Simulation summary

Task: estimate the r2SCAN+U ΔSCF, scaled to measurement result for GdLu2Al5O12 (space group I41/acd).
Answer: estimated energy of Ce³⁺'s lowest 4f-5d absorption 2.74 eV

Task: estimate the RPBE result for C3 Nb2 Zr1 (space group Immm).
Answer: adsorption energy of N by RPBE 0.13 eV

Task: estimate the DFT-PBEsol result for Hf2Ni8ZnP (space group Pmmm).
Answer: net moment 0.00 μB/atom

Q: What does DFT-r2SCAN give for the (010) surface of Al2BN3 (space group Cmc21)?
A: The surface energy is 2.03 J/m2.

Task: estimate the DFT-r2SCAN result for a (001) slab of O3 Sr1 Ta1 (space group Pnma).
Answer: work function 3.20 eV

Q: What does DFT-r2SCAN give for L10 CuAu (space group P4/mmm)?
A: The shear modulus is 31 GPa and the Young's modulus is 86 GPa.
In the lab, CuAu (fcc, Fm-3m) shows a Young's modulus of 102.97 GPa (polycrystal).

Task: estimate the DFT-r2SCAN result for Ba1 O1 (space group P6_3/mmc).
Answer: shear modulus 30 GPa and Young's modulus 80 GPa
In experiments on Ba1 O1 (cubic, Fm-3m), the shear modulus is 36 GPa (single crystal, 298 K, Hill average from single-crystal moduli).

Task: estimate the DFT-r2SCAN result for N8 Ti7 Y1 (space group Fm-3m).
Answer: bulk modulus 273 GPa

Q: What does DFT-HSE06 give for Cu1 Nb1 Se2 (space group Pnnm)?
A: The calculated least direct gap is 0.89 eV and the calculated band gap with spin-orbit coupling is 0.22 eV.

Q: What does DFT-r2SCAN give for Ag1 Au1 Rh2 Ti3 (space group Cmmm)?
A: The volume is 15.8 Å³/atom.

Q: What does DFT-r2SCAN give for isomertieite (Pd11Sb2As2)?
A: The net moment is 0.00 μB/atom.

Q: What does DFT-HSE06 give for In1 Sb1 Te1 Zn1 (space group Pmn2_1)?
A: The strongest Raman line above 50 cm⁻¹ in HSE06 is 107 cm⁻¹, the scattering efficiency of the strongest Raman line above 50 cm⁻¹ in HSE06 is 3782.0 10⁻⁹ per cm and steradian, the scattering efficiency of all the Raman lines above 50 cm⁻¹, longitudinal ones aside, in HSE06 is 6567.0 10⁻⁹ per cm and steradian, the share of the strongest Raman line in the spectrum's area, in HSE06 is 58 % and the highest vibration at Γ, without the longitudinal shift, in HSE06 is 198 cm⁻¹.

Task: estimate the DFT-r2SCAN result for the (113) surface of LiHfRh4Ga2 (space group P4/mmm).
Answer: surface energy 1.95 J/m2

Task: estimate the r2SCAN+rVV10 result for a (100) slab of Ga1 Nd1 O4 Sr1 (space group Pna2_1) (against: CdTe) (remark: 4f levels left out).
Answer: semilocal ionisation energy 4.73 eV and semilocal electron affinity 0.36 eV

Q: What does DFT-r2SCAN give for Ga5 Os2 Si1 (space group Fmmm)?
A: The net moment is 0.00 μB/atom.

Q: What does DFT-r2SCAN give for ordered Mg0.8Zn0.2O (space group Cmmm)?
A: The net moment is 0.00 μB/atom.

Task: estimate the PET-MAD result for Hf3N4 (space group C2/m) (temperature: 1600).
Answer: difference between the largest and the smallest expansion along the cell's axes, from 300 K to 1600 K, in dynamics under a universal potential 2.2 10⁻⁶/K

Task: estimate the DFT-r2SCAN result for Pd5 Pt1 Si2 Sn1 (space group Pm).
Answer: energy of formation -0.64 eV/atom

Q: What does DFT-r2SCAN give for monazite-type YPO4?
A: The shear modulus is 66 GPa and the Young's modulus is 171 GPa.

Q: What does r2SCAN+rVV10 give for Ge1 Se2 (space group Fdd2)?
A: The hole mass in the lightest direction is 5.14 mₑ, the hole mass in the heaviest direction is 6.28 mₑ, the distance from the holes' edge to the other spin's is 0.00 eV and the holes' distance to the next band at their edge is 0.20 eV.

Task: estimate the HSE06+D3 result for Se2 Sn3 Te3 W1 (space group Pc).
Answer: energy of formation -0.36 eV/atom

Task: estimate the DFT-r2SCAN result for Dy2 O3 (space group Pnma).
Answer: density 9.76 g/cm³ and energy above competing phases 86 meV/atom
Experiment gives Dy2 O3 (Ia-3) a density of 8.16 g/cm³.

Task: estimate the DFT-r2SCAN result for Pd3Cu (space group P-3m1).
Answer: energy of formation -0.05 eV/atom

Q: What does DFT-r2SCAN give for kotulskite (PdTe) (space group P63/mmc)?
A: The net moment is 0.00 μB/atom.